Q: What does MS2 give for a film with its surfaces parallel to the (001) planes of HfVGe (about 7 Å thick (on the ordered crystal's own axes), with Ga for the outermost Ge)?
A: The average DOS within approximately ±0.2 eV of the Fermi level is 0.557 states/eV per atom.

Q: What does DFT (PBE) give for the (100) surface of Ir2B3 (space group C2/m) (20.9 Å film)?
A: The average DOS within approximately ±0.2 eV of the Fermi level is 0.282 states/eV per atom.

Task: estimate the optB88-vdW result for a film with its surfaces parallel to the (001) planes of Ag<sub>2</sub>CuAl<sub>2</sub> (about 9 Å thick ({110} on the underlying tetragonal axes), with Ni for the outermost Ag).
Answer: average DOS within approximately ±0.2 eV of the Fermi level 0.369 states/eV per atom

Task: estimate the DFT (PBE) result for Mn2CdSi (space group P4/mmm).
Answer: average DOS within approximately ±0.2 eV of the Fermi level 0.545 states/eV per atom, average Fermi velocity 3.894 10⁵ m/s, degree of spin polarisation around E<sub>F</sub> -37.58 % and largest single-site spin moment (m<sub>max</sub>) 2.246 μ_B

Task: estimate the PBE+D2 result for MoCrC<sub>2</sub> (space group P-3m1).
Answer: average DOS within approximately ±0.2 eV of the Fermi level 0.449 states/eV per atom and average Fermi velocity 2.928 10⁵ m/s

Task: estimate the DFT (PBEsol) result for the PtHg<sub>2</sub>GaPb<sub>2</sub> (11-20) surface (space group R-3m) (7.1 Å film) (remark: doubtful).
Answer: average DOS within approximately ±0.2 eV of the Fermi level 0.383 states/eV per atom

Q: What does PBE+D3(BJ)-ATM+SOC give for the PtSb<sub>2</sub> (10-10) surface (space group P-3m1) (13.8 Å film)?
A: The average DOS within approximately ±0.2 eV of the Fermi level is 0.514 states/eV per atom.

Q: What does rev-vdW-DF2 give for a sheet of Fe2SSe (space group P4mm) (2 layers) (remark: doubtful)?
A: The average DOS within approximately ±0.2 eV of the Fermi level is 0.622 states/eV per atom.